First-principles data

According to DFT-PBEsol, the (10-10) facet of AlMn₂O₆ [P-31m] (12.2 Å film) has a net magnetic moment of 0.56 μB/atom.